| formula | symmetry | theory | theoretical VBM–CBM gap [eV] |
|---|---|---|---|
| Ag₃GdTe₃ | R-3 | r2SCAN+rVV10 | 1.3 |
| AuZn₁₆Tl₁₅Li₁₆S₃₂ | P1 | r2SCANh | 2.7 |
| Bi₂Ba₃Se₆ | C2/m | HSE06 | 1.2 |
| C₆H₁₂O₈·H₂O | P-1 | HSE06 | 7.2 |